Calculated properties

Formula & Space group & Theory & Volume-normalised absorption cross-section of a small spherical particle in water over 400–700 nm [μm²/μm³] & Volume-normalised absorption cross-section of a small spherical particle in water over 700–1350 nm [μm²/μm³] \\
\hline
La5NS4 & R-3m & r²SCAN & 30 & 21 \\
SrLa$_2$Zn$_3$ & P4/mmm & r²SCAN & 24 & 5.4 \\